θ-Al2O3 [C2/m], vacancy of Al, charge -2, spin 1/2, on the Al site with 4 O at a mean 1.77 Å, about Cs symmetry, nucleus: Al with 4 O at 1.75 to 1.80 Å, 3.13 Å from the atom with the most spin, mean of 2 alike by DD-PBE0 on HSE06 geometries (remark: the isotropic part lacks core polarization) => isotropic ²⁷Al hyperfine coupling a -1.10 MHz, axial ²⁷Al hyperfine coupling b (A∥ = a + 2b) 0.58 MHz
w-AlN, nitrogen–aluminum divacancy, charge -1, spin 1/2, about Cs symmetry, nucleus: Al with 3 N at 1.82 to 1.84 Å, 3.37 Å from the atom with the most spin by HSE06 (remark: the isotropic part lacks core polarization) => isotropic ²⁷Al hyperfine coupling a 25.8 MHz, axial ²⁷Al hyperfine coupling b (A∥ = a + 2b) 10.2 MHz